Relaxed structures from a DFT study of the etch step (*Si)(*SiH)2Si(NH2) + HF(g) → (*Si)(*SiH)SiF(NH2) + *SiH2 (HF breaking the Si-Si chain bond) on Si(110), with one H on each top Si atom

They can include metastable forms, forms that only their symmetry keeps from distorting, and reference structures, such as a clean host or a free molecule. Many lattices were held, and may come from another functional. Learned potentials proposed many of the starting structures, and made any amorphous part.

A slab (1 F, 26 H, 1 N and 60 Si atoms), relaxed in r2SCAN+rVV10 with the first 24 atoms held:
88
Lattice="11.531 0 0 0 10.8715 0 0 0 25" pbc="T T F"
H 0 0.874 6
H 3.844 0.874 6
H 7.687 0.874 6
H 1.922 3.203 6
H 5.766 3.203 6
H 9.609 3.203 6
H 0 6.309 6
H 3.844 6.309 6
H 7.687 6.309 6
H 1.922 8.639 6
H 5.766 8.639 6
H 9.609 8.639 6
Si 0 0 7.214
Si 3.844 0 7.214
Si 7.687 0 7.214
Si 1.922 4.077 7.214
Si 5.766 4.077 7.214
Si 9.609 4.077 7.214
Si 0 5.436 7.214
Si 3.844 5.436 7.214
Si 7.687 5.436 7.214
Si 1.922 9.513 7.214
Si 5.766 9.513 7.214
Si 9.609 9.513 7.214
Si 0.001 1.361 9.125
Si 3.844 1.359 9.128
Si 7.687 1.36 9.126
Si 1.923 2.717 9.127
Si 5.765 2.718 9.13
Si 9.609 2.716 9.126
Si 0.001 6.795 9.127
Si 3.844 6.794 9.126
Si 7.686 6.796 9.123
Si 1.922 8.153 9.127
Si 5.764 8.154 9.126
Si 9.609 8.153 9.126
Si 0.002 0.003 11.041
Si 3.842 0.004 11.048
Si 7.686 0.002 11.045
Si 1.924 4.072 11.047
Si 9.609 4.074 11.044
Si 0.001 5.428 11.04
Si 3.844 5.433 11.042
Si 7.688 5.434 11.036
Si 1.922 9.514 11.043
Si 5.763 9.518 11.04
Si 9.612 9.519 11.039
Si 5.766 4.076 11.052
Si 7.69 6.813 12.935
Si 9.619 8.152 12.948
Si 0.001 1.358 12.962
Si 3.843 1.355 12.975
Si 7.683 1.361 12.966
Si 1.923 2.717 12.971
Si 5.76 2.723 12.981
Si 9.609 2.715 12.965
Si 0.002 6.786 12.956
Si 3.844 6.794 12.956
Si 1.919 8.146 12.954
Si 5.761 8.157 12.954
Si 7.678 5.419 14.813
Si 1.926 4.087 14.878
Si 5.745 4.071 14.913
Si 9.609 4.091 14.868
Si 0.003 5.426 14.87
Si 3.84 5.44 14.871
Si 1.917 9.504 14.865
Si 5.758 9.512 14.873
Si 9.618 9.507 14.861
Si 3.832 10.849 14.88
Si 7.692 10.838 14.858
Si 0.002 10.855 14.867
H 7.724 6.331 16.02
H 3.815 0.836 16.098
H 7.719 0.825 16.085
H 11.529 0.85 16.084
H 1.919 3.217 16.092
H 9.587 3.228 16.088
H 3.823 6.326 16.074
H 11.525 6.303 16.08
H 1.906 8.632 16.079
H 5.772 8.631 16.082
H 9.613 8.633 16.074
N 5.661 3.068 16.316
H 6.25 2.247 16.369
H 5.634 3.542 17.212
H 6.692 5.978 17.266
F 6.111 5.679 17.934

A slab (1 F, 26 H, 1 N and 60 Si atoms), relaxed in r2SCAN+rVV10 with the first 24 atoms held:
88
Lattice="11.531 0 0 0 10.8715 0 0 0 25" pbc="T T F"
H 0 0.874 6
H 3.844 0.874 6
H 7.687 0.874 6
H 1.922 3.203 6
H 5.766 3.203 6
H 9.609 3.203 6
H 0 6.309 6
H 3.844 6.309 6
H 7.687 6.309 6
H 1.922 8.639 6
H 5.766 8.639 6
H 9.609 8.639 6
Si 0 0 7.214
Si 3.844 0 7.214
Si 7.687 0 7.214
Si 1.922 4.077 7.214
Si 5.766 4.077 7.214
Si 9.609 4.077 7.214
Si 0 5.436 7.214
Si 3.844 5.436 7.214
Si 7.687 5.436 7.214
Si 1.922 9.513 7.214
Si 5.766 9.513 7.214
Si 9.609 9.513 7.214
Si 0.018 1.377 9.111
Si 3.85 1.364 9.131
Si 7.676 1.367 9.124
Si 1.935 2.725 9.121
Si 9.607 2.707 9.118
Si 3.848 6.783 9.138
Si 7.677 6.789 9.121
Si 11.526 6.793 9.119
Si 1.923 8.141 9.119
Si 5.76 8.154 9.125
Si 9.603 8.153 9.122
Si 5.767 2.737 9.168
Si 0.027 0.028 11.022
Si 3.826 0 11.046
Si 7.67 0.022 11.046
Si 1.926 4.064 11.049
Si 9.6 4.059 11.033
Si 7.689 5.429 11.038
Si 11.522 5.408 11.015
Si 1.925 9.498 11.03
Si 5.751 9.527 11.033
Si 9.628 9.59 10.982
Si 3.854 5.413 11.061
Si 5.763 4.051 11.154
Si 7.793 6.945 12.82
Si 11.523 6.803 12.887
Si 1.941 8.085 12.91
Si 5.788 8.15 12.928
Si 9.688 8.264 12.878
Si 3.802 1.3 13.007
Si 7.654 1.352 12.993
Si 11.514 1.361 12.961
Si 1.905 2.711 12.976
Si 9.581 2.712 12.963
Si 3.89 6.747 12.987
Si 5.707 2.672 13.122
H 6.521 4.989 14.301
Si 7.809 5.634 14.701
Si 1.846 4.146 14.838
Si 9.583 4.132 14.83
Si 11.48 5.488 14.811
Si 1.865 9.401 14.82
Si 3.818 5.427 14.949
Si 5.776 9.463 14.861
Si 9.621 9.524 14.854
Si 3.788 10.697 14.857
Si 0.017 10.844 14.855
Si 7.68 10.833 14.882
Si 5.339 3.653 15.303
H 7.579 6.378 15.968
H 11.488 6.359 16.026
H 1.822 8.535 16.037
H 9.639 8.589 16.019
H 0.082 0.829 16.079
H 7.675 0.83 16.1
H 1.719 3.289 16.06
H 9.538 3.337 16.09
F 6.733 3.666 16.148
H 3.722 6.332 16.134
H 5.794 8.569 16.059
H 3.682 0.504 16.171
H 3.491 2.593 16.446
N 4.48 2.773 16.488
H 4.966 2.076 17.034

A slab (1 F, 26 H, 1 N and 60 Si atoms), relaxed in r2SCAN+rVV10 with the first 24 atoms held:
88
Lattice="11.531 0 0 0 10.8715 0 0 0 25" pbc="T T F"
H 0 0.874 6
H 3.844 0.874 6
H 7.687 0.874 6
H 1.922 3.203 6
H 5.766 3.203 6
H 9.609 3.203 6
H 0 6.309 6
H 3.844 6.309 6
H 7.687 6.309 6
H 1.922 8.639 6
H 5.766 8.639 6
H 9.609 8.639 6
Si 0 0 7.214
Si 3.844 0 7.214
Si 7.687 0 7.214
Si 1.922 4.077 7.214
Si 5.766 4.077 7.214
Si 9.609 4.077 7.214
Si 0 5.436 7.214
Si 3.844 5.436 7.214
Si 7.687 5.436 7.214
Si 1.922 9.513 7.214
Si 5.766 9.513 7.214
Si 9.609 9.513 7.214
Si 0 1.36 9.126
Si 3.844 1.359 9.127
Si 7.687 1.359 9.127
Si 1.922 2.717 9.127
Si 5.765 2.716 9.125
Si 9.609 2.716 9.127
Si 0.001 6.795 9.127
Si 3.844 6.796 9.125
Si 7.688 6.796 9.125
Si 1.922 8.154 9.127
Si 5.766 8.154 9.127
Si 9.61 8.154 9.127
Si 0 0.001 11.045
Si 3.844 0.001 11.047
Si 7.688 0.001 11.047
Si 1.923 4.075 11.045
Si 5.765 4.078 11.04
Si 9.608 4.076 11.044
Si 0 5.432 11.043
Si 3.843 5.435 11.04
Si 7.687 5.434 11.04
Si 1.921 9.513 11.045
Si 5.766 9.515 11.044
Si 9.61 9.513 11.045
Si 0 1.361 12.964
Si 3.847 1.364 12.965
Si 7.684 1.365 12.965
Si 1.922 2.72 12.966
Si 5.765 2.732 12.968
Si 9.609 2.72 12.965
Si -0.001 6.786 12.964
Si 3.844 6.794 12.956
Si 7.685 6.794 12.955
Si 1.919 8.147 12.958
Si 9.611 8.147 12.958
Si 5.765 8.154 12.96
Si 1.927 4.091 14.873
Si 5.765 4.109 14.885
Si 9.603 4.09 14.872
Si -0.001 5.425 14.88
Si 3.841 5.448 14.878
Si 7.689 5.447 14.877
Si 1.916 9.51 14.868
Si 5.766 9.512 14.878
Si 9.615 9.51 14.868
Si 3.839 10.847 14.861
Si 7.693 10.848 14.862
Si 0 10.859 14.869
H 3.816 0.832 16.089
H 7.715 0.832 16.091
H -0.001 0.855 16.086
H 1.935 3.214 16.085
H 9.595 3.211 16.083
H 3.834 6.325 16.085
H 7.696 6.323 16.085
H 11.529 6.303 16.089
H 1.921 8.642 16.084
H 5.767 8.64 16.09
H 9.611 8.643 16.084
N 5.768 3.199 16.403
H 4.957 2.604 16.55
H 6.596 2.632 16.563
H 5.739 4.39 17.556
F 5.72 5.165 18.131

A slab (1 F, 26 H, 1 N and 60 Si atoms), relaxed in r2SCAN+rVV10 with the first 24 atoms held:
88
Lattice="11.531 0 0 0 10.8715 0 0 0 25" pbc="T T F"
H 0 0.874 6
H 3.844 0.874 6
H 7.687 0.874 6
H 1.922 3.203 6
H 5.766 3.203 6
H 9.609 3.203 6
H 0 6.309 6
H 3.844 6.309 6
H 7.687 6.309 6
H 1.922 8.639 6
H 5.766 8.639 6
H 9.609 8.639 6
Si 0 0 7.214
Si 3.844 0 7.214
Si 7.687 0 7.214
Si 1.922 4.077 7.214
Si 5.766 4.077 7.214
Si 9.609 4.077 7.214
Si 0 5.436 7.214
Si 3.844 5.436 7.214
Si 7.687 5.436 7.214
Si 1.922 9.513 7.214
Si 5.766 9.513 7.214
Si 9.609 9.513 7.214
Si 3.844 1.361 9.126
Si 7.687 1.36 9.128
Si 11.53 1.362 9.124
Si 1.922 2.716 9.126
Si 5.766 2.719 9.13
Si 9.608 2.718 9.127
Si 0 6.794 9.127
Si 3.845 6.796 9.124
Si 7.688 6.794 9.126
Si 1.922 8.153 9.126
Si 5.767 8.154 9.126
Si 9.61 8.152 9.126
Si 3.845 0.002 11.044
Si 7.69 0.004 11.048
Si 11.529 0.004 11.042
Si 1.922 4.073 11.044
Si 9.607 4.072 11.047
Si -0.001 5.428 11.041
Si 3.843 5.434 11.037
Si 7.687 5.433 11.041
Si 1.919 9.52 11.038
Si 5.769 9.519 11.04
Si 9.61 9.514 11.041
Si 5.765 4.077 11.052
Si 3.841 6.814 12.937
Si 1.912 8.155 12.947
Si 3.849 1.362 12.965
Si 7.69 1.353 12.977
Si 11.53 1.358 12.965
Si 1.922 2.715 12.965
Si 5.773 2.722 12.98
Si 9.608 2.718 12.972
Si -0.001 6.788 12.954
Si 7.686 6.794 12.954
Si 9.611 8.146 12.952
Si 5.77 8.158 12.954
Si 3.856 5.419 14.815
Si 1.923 4.094 14.866
Si 5.788 4.069 14.911
Si 9.606 4.089 14.878
Si 7.69 5.441 14.869
Si 11.529 5.429 14.87
Si 1.914 9.508 14.862
Si 5.773 9.512 14.872
Si 9.615 9.5 14.865
Si 3.84 10.839 14.856
Si 7.701 10.847 14.883
Si 11.528 10.854 14.869
H 3.811 6.322 16.029
H 3.813 0.827 16.084
H 7.717 0.83 16.104
H 11.53 0.849 16.086
H 1.947 3.23 16.086
H 9.612 3.22 16.092
H 0.006 6.307 16.079
H 7.703 6.327 16.072
H 1.922 8.632 16.073
H 5.758 8.63 16.08
H 9.626 8.625 16.077
N 5.877 3.067 16.315
H 5.262 2.268 16.391
H 5.948 3.543 17.207
H 4.871 5.972 17.269
F 5.466 5.687 17.93

A slab (1 F, 26 H, 1 N and 60 Si atoms), relaxed in r2SCAN+rVV10 with the first 24 atoms held:
88
Lattice="11.531 0 0 0 10.8715 0 0 0 25" pbc="T T F"
H 0 0.874 6
H 3.844 0.874 6
H 7.687 0.874 6
H 1.922 3.203 6
H 5.766 3.203 6
H 9.609 3.203 6
H 0 6.309 6
H 3.844 6.309 6
H 7.687 6.309 6
H 1.922 8.639 6
H 5.766 8.639 6
H 9.609 8.639 6
Si 0 0 7.214
Si 3.844 0 7.214
Si 7.687 0 7.214
Si 1.922 4.077 7.214
Si 5.766 4.077 7.214
Si 9.609 4.077 7.214
Si 0 5.436 7.214
Si 3.844 5.436 7.214
Si 7.687 5.436 7.214
Si 1.922 9.513 7.214
Si 5.766 9.513 7.214
Si 9.609 9.513 7.214
Si 0 1.36 9.126
Si 3.844 1.359 9.127
Si 7.687 1.359 9.127
Si 1.922 2.717 9.127
Si 5.766 2.716 9.124
Si 9.609 2.716 9.127
Si 0 6.795 9.127
Si 3.844 6.796 9.125
Si 7.687 6.797 9.125
Si 1.921 8.154 9.127
Si 5.765 8.154 9.127
Si 9.61 8.154 9.127
Si 0 0.002 11.045
Si 3.843 0 11.046
Si 7.688 0.001 11.047
Si 1.923 4.075 11.044
Si 5.765 4.078 11.039
Si 9.608 4.075 11.044
Si 0 5.432 11.043
Si 3.843 5.435 11.04
Si 7.687 5.434 11.039
Si 1.921 9.513 11.045
Si 5.766 9.515 11.044
Si 9.61 9.514 11.044
Si -0.001 1.362 12.963
Si 3.846 1.363 12.964
Si 7.683 1.365 12.964
Si 1.922 2.72 12.966
Si 5.764 2.731 12.967
Si 9.608 2.722 12.967
Si 0.001 6.786 12.963
Si 3.845 6.793 12.956
Si 7.687 6.794 12.953
Si 1.92 8.147 12.958
Si 9.612 8.147 12.957
Si 5.766 8.153 12.959
Si 1.928 4.091 14.872
Si 5.768 4.108 14.882
Si 9.604 4.093 14.874
Si 0.001 5.426 14.88
Si 3.843 5.445 14.877
Si 7.69 5.449 14.876
Si 1.915 9.511 14.867
Si 5.766 9.511 14.876
Si 9.615 9.51 14.866
Si 3.838 10.847 14.861
Si 7.692 10.847 14.86
Si -0.001 10.86 14.867
H 3.818 0.833 16.089
H 7.716 0.831 16.089
H -0.001 0.855 16.085
H 1.934 3.211 16.082
H 9.595 3.214 16.084
H 0.002 6.304 16.089
H 3.838 6.321 16.086
H 7.694 6.326 16.082
H 1.914 8.644 16.083
H 5.767 8.64 16.088
H 9.613 8.643 16.082
N 5.771 3.199 16.401
H 4.947 2.625 16.561
H 6.587 2.612 16.553
H 5.799 4.386 17.557
F 5.816 5.154 18.142

A slab (1 F, 26 H, 1 N and 60 Si atoms), relaxed in r2SCAN+rVV10 with the first 24 atoms held:
88
Lattice="11.531 0 0 0 10.8715 0 0 0 25" pbc="T T F"
H 0 0.874 6
H 3.844 0.874 6
H 7.687 0.874 6
H 1.922 3.203 6
H 5.766 3.203 6
H 9.609 3.203 6
H 0 6.309 6
H 3.844 6.309 6
H 7.687 6.309 6
H 1.922 8.639 6
H 5.766 8.639 6
H 9.609 8.639 6
Si 0 0 7.214
Si 3.844 0 7.214
Si 7.687 0 7.214
Si 1.922 4.077 7.214
Si 5.766 4.077 7.214
Si 9.609 4.077 7.214
Si 0 5.436 7.214
Si 3.844 5.436 7.214
Si 7.687 5.436 7.214
Si 1.922 9.513 7.214
Si 5.766 9.513 7.214
Si 9.609 9.513 7.214
Si 0 1.361 9.125
Si 3.844 1.36 9.126
Si 7.687 1.36 9.128
Si 1.922 2.717 9.126
Si 5.766 2.718 9.129
Si 9.609 2.717 9.126
Si 0.001 6.794 9.127
Si 3.845 6.796 9.125
Si 7.687 6.796 9.124
Si 1.922 8.153 9.126
Si 5.766 8.154 9.126
Si 9.61 8.153 9.126
Si 0 0.004 11.042
Si 3.844 0.003 11.045
Si 7.689 0.004 11.049
Si 1.925 4.073 11.045
Si 9.609 4.073 11.046
Si 0.002 5.428 11.04
Si 3.843 5.436 11.04
Si 7.687 5.43 11.036
Si 1.921 9.518 11.04
Si 5.767 9.519 11.041
Si 9.611 9.515 11.041
Si 5.763 4.076 11.051
Si 3.841 6.801 12.95
Si 7.684 6.804 12.939
Si 1.918 8.151 12.95
Si 0.004 1.359 12.964
Si 3.848 1.362 12.966
Si 7.688 1.355 12.976
Si 1.925 2.72 12.969
Si 5.771 2.725 12.979
Si 9.61 2.713 12.966
Si 0.002 6.786 12.955
Si 9.616 8.146 12.95
Si 5.762 8.158 12.954
Si 7.69 5.414 14.826
Si 1.936 4.099 14.871
Si 5.765 4.068 14.915
Si 9.618 4.082 14.874
Si 0.005 5.427 14.87
Si 3.857 5.444 14.859
Si 1.915 9.506 14.864
Si 5.775 9.513 14.871
Si 9.616 9.502 14.861
Si 3.84 10.838 14.858
Si 7.702 10.849 14.88
Si 0 10.854 14.867
H 7.736 6.34 16.021
H 3.814 0.826 16.085
H 7.724 0.827 16.103
H 11.527 0.848 16.085
H 1.94 3.228 16.086
H 9.604 3.22 16.093
H 3.838 6.323 16.068
H 11.527 6.305 16.08
H 1.919 8.634 16.077
H 5.764 8.633 16.08
H 9.626 8.628 16.074
N 5.88 3.05 16.305
H 5.266 2.249 16.376
H 5.977 3.509 17.203
H 6.853 5.915 17.331
F 6.359 5.536 18.028

A slab (1 F, 26 H, 1 N and 60 Si atoms), relaxed in r2SCAN+rVV10 with the first 24 atoms held:
88
Lattice="11.531 0 0 0 10.8715 0 0 0 25" pbc="T T F"
H 0 0.874 6
H 3.844 0.874 6
H 7.687 0.874 6
H 1.922 3.203 6
H 5.766 3.203 6
H 9.609 3.203 6
H 0 6.309 6
H 3.844 6.309 6
H 7.687 6.309 6
H 1.922 8.639 6
H 5.766 8.639 6
H 9.609 8.639 6
Si 0 0 7.214
Si 3.844 0 7.214
Si 7.687 0 7.214
Si 1.922 4.077 7.214
Si 5.766 4.077 7.214
Si 9.609 4.077 7.214
Si 0 5.436 7.214
Si 3.844 5.436 7.214
Si 7.687 5.436 7.214
Si 1.922 9.513 7.214
Si 5.766 9.513 7.214
Si 9.609 9.513 7.214
Si 0.018 1.376 9.111
Si 3.85 1.366 9.13
Si 7.675 1.366 9.124
Si 1.934 2.725 9.12
Si 9.607 2.706 9.118
Si 3.847 6.783 9.138
Si 7.676 6.788 9.122
Si 11.526 6.792 9.119
Si 1.922 8.141 9.118
Si 5.76 8.153 9.125
Si 9.603 8.152 9.122
Si 5.768 2.738 9.168
Si 0.026 0.028 11.022
Si 3.826 -0.001 11.043
Si 7.67 0.021 11.047
Si 1.925 4.063 11.049
Si 9.599 4.059 11.032
Si 7.688 5.429 11.039
Si 11.521 5.407 11.015
Si 1.924 9.498 11.029
Si 5.751 9.526 11.032
Si 9.628 9.588 10.981
Si 3.852 5.412 11.06
Si 5.762 4.051 11.155
Si 7.792 6.945 12.823
Si 11.523 6.802 12.889
Si 1.941 8.085 12.909
Si 5.785 8.149 12.927
Si 9.688 8.264 12.878
Si 3.8 1.299 13.003
Si 7.652 1.351 12.995
Si 11.51 1.359 12.962
Si 1.903 2.71 12.976
Si 9.577 2.712 12.961
Si 3.888 6.745 12.987
Si 5.704 2.671 13.122
H 6.515 4.993 14.307
Si 7.807 5.634 14.705
Si 1.846 4.143 14.84
Si 9.579 4.13 14.83
Si 11.478 5.483 14.811
Si 1.863 9.4 14.82
Si 3.817 5.425 14.949
Si 5.77 9.463 14.859
Si 9.616 9.522 14.857
Si 3.784 10.699 14.853
Si 0.013 10.841 14.857
Si 7.676 10.832 14.884
Si 5.338 3.649 15.303
H 7.577 6.376 15.973
H 11.485 6.356 16.024
H 1.826 8.533 16.036
H 9.632 8.582 16.019
H 0.08 0.825 16.081
H 7.665 0.825 16.104
H 1.72 3.288 16.063
H 9.538 3.331 16.087
F 6.737 3.651 16.139
H 3.731 6.329 16.135
H 5.783 8.568 16.056
H 3.678 0.515 16.162
H 3.491 2.606 16.465
N 4.482 2.779 16.497
H 4.968 2.088 17.052

A slab (1 F, 26 H, 1 N and 60 Si atoms), relaxed in r2SCAN+rVV10 with the first 24 atoms held:
88
Lattice="11.531 0 0 0 10.8715 0 0 0 25" pbc="T T F"
H 0 0.874 6
H 3.844 0.874 6
H 7.687 0.874 6
H 1.922 3.203 6
H 5.766 3.203 6
H 9.609 3.203 6
H 0 6.31 6
H 3.844 6.31 6
H 7.687 6.31 6
H 1.922 8.639 6
H 5.766 8.639 6
H 9.609 8.639 6
Si 0 0 7.214
Si 3.844 0 7.214
Si 7.687 0 7.214
Si 1.922 4.077 7.214
Si 5.766 4.077 7.214
Si 9.609 4.077 7.214
Si 0 5.436 7.214
Si 3.844 5.436 7.214
Si 7.687 5.436 7.214
Si 1.922 9.513 7.214
Si 5.766 9.513 7.214
Si 9.609 9.513 7.214
Si 0.008 1.37 9.118
Si 3.847 1.362 9.125
Si 7.685 1.363 9.125
Si 1.929 2.721 9.12
Si 5.769 2.725 9.141
Si 9.607 2.716 9.128
Si 3.847 6.798 9.127
Si 7.682 6.785 9.142
Si 11.522 6.79 9.12
Si 1.912 8.143 9.116
Si 5.769 8.153 9.124
Si 9.605 8.153 9.128
Si 0.012 0.029 11.041
Si 7.693 0.015 11.047
Si 1.928 4.083 11.032
Si 3.851 5.432 11.041
Si 11.519 5.421 11.028
Si 1.913 9.497 11.027
Si 5.774 9.52 11.033
Si 9.627 9.551 11.02
Si 3.829 10.84 11.017
Si 5.754 4.062 11.088
Si 9.599 4.069 11.05
Si 7.684 5.426 11.076
Si 3.791 1.281 12.949
Si 11.514 1.416 12.95
Si 1.93 2.723 12.943
Si 7.73 6.849 12.949
Si 11.523 6.795 12.922
Si 1.929 8.099 12.915
Si 5.789 8.161 12.943
Si 9.642 8.215 12.936
Si 7.663 1.364 12.976
Si 5.693 2.642 12.981
Si 9.567 2.761 13.003
Si 3.889 6.777 12.962
Si 0.037 0.033 14.827
Si 1.968 4.132 14.817
Si 0.054 5.449 14.83
Si 1.867 9.438 14.811
Si 3.791 10.736 14.838
Si 9.642 4.157 14.908
Si 3.932 5.44 14.899
Si 5.775 9.493 14.867
Si 9.645 9.593 14.855
Si 7.679 10.865 14.878
Si 5.403 3.612 15.12
Si 8.13 5.944 15.072
F 6.937 3.531 15.643
H 8.923 6.998 15.754
H 6.888 5.858 15.88
H 1.881 3.271 16.041
H 0.087 6.329 16.038
H 1.82 8.587 16.038
H 3.666 0.607 16.117
H 0.1 0.87 16.065
H 7.661 0.859 16.097
H 9.663 3.308 16.134
H 3.87 6.297 16.12
H 5.787 8.601 16.067
H 9.733 8.803 16.113
N 4.702 2.815 16.451
H 3.707 2.746 16.592
H 5.196 2.045 16.88
